orthorhombic SnHfS3Se [Imm2]
functional: DFT (PBEsol)
bulk modulus: 38 GPa

orthorhombic Nb8C3N5 [Amm2], boron-on-carbon substitution (site 2 of 3), 1 in 6
functional: DFT (r2SCAN)
ΔE_sub: 1.43 eV

triclinic Sn3InLa3 [P-1], neutral lanthanum vacancy (7-fold site), 28-atom cell
functional: hybrid DFT (HSE06)
near-Fermi-level density of states (DOS, window half-width ≈ 0.4 eV): 0.487 states/eV per atom

tetragonal Ir2UGe2 [P4/nmm], (100) slab, 4.1 Å film
functional: DFT (r2SCAN)
remark: not the ground state; doubtful
workfunction: 3.78 eV

orthorhombic Pb6Ni2SrBa [Amm2]
functional: PET-OMat-S (machine-learned potential)
volume per atom: 28.5 Å^3/atom

trigonal AlInN2 [P3m1]
functional: DFT (r2SCAN)
cell parameter a: 3.309 Å
unit-cell parameter c: 5.457 Å

Rb4GaI5 [I4], (100) surface, 11.2 Å film
functional: hybrid DFT (HSE06)
VBM depth below vacuum: 5.49 eV

tetragonal SnRuSc2 [P4/mmm]
functional: r²SCAN+SOC
formation energy: -0.67 eV/atom

orthorhombic Au3Ba6As2P [Immm]
functional: DFT (r2SCAN)
Voigt–Reuss–Hill shear modulus: 22.90 GPa
VRH-averaged elastic modulus E: 57.70 GPa
mixing energy relative to Ba2AuP and Ba2AuAs in the Fm-3m structure: -0.104 meV/atom
Poisson's ratio (Voigt–Reuss–Hill average): 0.260
longitudinal wave velocity of the polycrystalline aggregate: 3.164 km s⁻¹
v_t (polycrystal): 1.802 km s⁻¹

V3Cr4 [R3m]
functional: DFT (r2SCAN)
formation energy: 0.08 eV/atom

orthorhombic Mn2SrGe2 [Fmmm]
functional: hybrid DFT (HSE06)
magnetic moment: 1.70 μB/atom

monoclinic In4ZnBa [P21/m], rubidium-on-barium substitution, 1 in 4
functional: DFT (PBEsol)
cell parameter a: 4.658 Å
length of lattice vector b: 7.532 Å
unit-cell parameter c: 9.229 Å
mean distance between the dopant and its 15 nearest neighbours: 3.631 Å
change in cell volume per atom: 0.296 %